Computed values

With HSE06 (relaxed in HSE06), we obtain for one extra water molecule, undissociated or as two hydroxyl groups, in amorphous Ga-Zn oxide with Ga:Zn = 1:1 (mean over sites beside voids) (remark: a learned potential made the glass; not checked against measurements, and a related check on crystals missed) an energy change on splitting the molecule into two hydroxyl groups of -0.35 eV.
With HSE06 (relaxed in HSE06), we obtain for a-Ga2O3 containing one excess H2O as molecular water or two hydroxyls (mean over sites beside voids) (remark: a learned potential made the glass; not checked against measurements, and a related check on crystals missed) an energy change on splitting the molecule into two hydroxyl groups of -0.42 eV.